orthorhombic Ta₂Nb₆B (Cmcm, No. 63), (061) face; r²SCAN; work function: 3.82 eV